Calculated properties

We ran DFT (PBEsol) on Li4Zn4As3P (space group P-43m, #215) (remark: doubtful) and found that its static εr is 17. When ZrSiC2 (space group P3m1) is calculated with DFT (PBEsol) (remark: doubtful), the static εr is 22.